rev-vdW-DF2 gives the dissociation step H₂(a) → 2 H(a) over Rh(111) with an adlayer of 7.9 NH per nm² (periodic surface cell of 1.01 square nanometres) (remark: the layer rearranges into a higher form than its reference, and a lower one may exist) a H–H distance at the transition state (breaking bond) of 0.96 Å, a magnitude of the imaginary frequency at the transition state in the rigid-slab approximation of 137 cm-1, a net atomic Bader charges summed over the adsorbate in the transition state of -0.04 e and a ΔE_ZPE‡ for the forward reaction of -0.01 eV.